* Ac-Al compound AcAl2 [P6/mmm, no. 191]: DFT (r2SCAN) crystal density 5.54 g cm⁻³, energy above the convex hull of competing phases -51 meV per atom, E_coh per atom 4.04 eV atom⁻¹, electronic density of states at the Fermi level N(E_F) 0.53 per eV per atom
* Ag2CrO4 [Pnma]: DFT (r2SCAN) crystal density 5.74 g cm⁻³, energy above the convex hull of competing phases -54 meV per atom, E_coh per atom 4.11 eV atom⁻¹ [observed: density = 5.62 g/cm³ (298 K)]
* Hf6Ta3Sn4C6 [P-3m1]: DFT (r2SCAN) G 96.3 GPa, E-modulus 240 GPa
* Ti4GaN2 (titanium gallium nitride) [Cmcm, no. 63], (001) face: RPA, on RPBE's structures RPA adsorption energy of CO -1.91 eV
* (101)-oriented Ca9Ge2S8 surface [P2, no. 3]: DFT (r2SCAN) surface energy 0.50 J m⁻²
* Be2Si2C3 [P42/nmc]: hybrid DFT (HSE06) calculated E_g^dir 1.76 eV
* Sc-Ag-Ga-Sn compound Sc8Ag4Ga3Sn [P4/mmm, no. 123]: DFT (r2SCAN) G 39 GPa, E-modulus 101 GPa
* Ru15RhSi16 (ruthenium rhodium silicide) [Fm-3m, no. 225]: DFT (r2SCAN) K_0 278 GPa
* Zn2PbSi6As8 [P4_332, no. 212]: DFT (r2SCAN) G 30 GPa, E-modulus 75 GPa
* (0001)-oriented Zr11C10O2 surface [P-3m1, no. 164]: DFT (r2SCAN) work function φ 5.14 eV
* TiFeCo2Sb2 (titanium iron cobalt antimonide) [P-4m2, no. 115]: DFT (r2SCAN) net magnetic moment μ 0.67 μB/atom
* Th3MnSi5 (thorium manganese silicide) [Fdd2, no. 43]: DFT (r2SCAN) site magnetic moment (max.) 2.87 Bohr magnetons, μ_0M_s 0.00 T, spin polarization ratio at the Fermi energy (absolute value) 0.00 %, energy of the lowest non-ferromagnetic order relative to the ferromagnetic state -7 meV per magnetic atom